| Crystal | Space group | Case | Method | Remark | Result |
|---|---|---|---|---|---|
| CsRbMnCl4 | I4mm | spins alternating (001) planes | r2SCAN meta-GGA | - | total magnetic moment per atom 0.0 μB/atom |
| Cd2SeTe | R3m | -1% biaxial strain in the (0001) plane | Stillinger-Weber (force field) | - | average volume per atom 30 Å³/atom |
| LiRuP | No. 189 | - | DFT (PBE) | - | DOS within ~0.2 eV of E_F 0.284 states/eV per atom |
| Zr3Ge3N8 | R3 | - | DFT (PBE) | doubtful | formation energy from the elements -0.6 eV atom⁻¹ |